Task: estimate the r2SCAN+rVV10 result for the reaction SiH3Cl(g) → SiH2Cl* + H* (dissociative adsorption) at two bonded surface atoms (bare Si and bare Si) on otherwise H-terminated Si(110) (in-plane supercell area 1.25 nm²) (remark: not checked against measurements).
Answer: adsorption energy before reaction (negative if bound) -0.45 eV and reaction energy (from the separated reactants to the product) -2.42 eV